Calculated properties

At the PBEsol level, VHfSi (space group P4/nmm, #129) shows a compression modulus of 175 GPa.